{"formula": "zinc-blende GaAs", "sg": "F-43m", "case": "Sn on Ga's site next to a vacancy of Ga, charge 0, spin 1, about Cs symmetry, nucleus: Ga with 4 As at 2.44 to 2.47 Å, 4.58 Å from the atom with the most spin, mean of 2 alike", "xc": "DD-PBE0 on HSE06 geometries", "remark": "probably depends on the cell's size; the isotropic part lacks core polarization", "Fermi contact term for ⁶⁹Ga [MHz]": -14.0, "⁶⁹Ga anisotropic hyperfine parameter b (A∥ = a + 2b) [MHz]": 1.10}
{"formula": "gallium nitride (GaN)", "case": "Ca replacing Ga complexed with Mn replacing Ga, charge 0, spin 3/2, about Cs symmetry, nucleus: Ga with 4 N at 1.89 to 2.03 Å, 3.3 Å from the atom with the most spin, mean of 2 alike", "xc": "r2SCAN on HSE06 geometries", "remark": "the isotropic part lacks core polarization; in a test radical the isotropic part was over 25% off the all-electron value", "Fermi contact term for ⁶⁹Ga [MHz]": 29.3, "⁶⁹Ga anisotropic hyperfine parameter b (A∥ = a + 2b) [MHz]": 1.58}
{"formula": "β-Ga2O3", "sg": "C2/m", "case": "S on O's site next to S on O's site, charge +1, spin 1/2, on the O site with 3 Ga at a mean 1.91 Å and the O site with 3 Ga at a mean 1.91 Å, about Ci symmetry, nucleus: Ga with 3 O at 1.81 to 1.83 Å and 1 S at 2.22 Å, 2.22 Å from the atom with the most spin, mean of 2 alike", "xc": "hybrid DFT (HSE06)", "remark": "this charge is never the stable one; the isotropic part lacks core polarization", "Fermi contact term for ⁶⁹Ga [MHz]": -27.2, "⁶⁹Ga anisotropic hyperfine parameter b (A∥ = a + 2b) [MHz]": -1.34}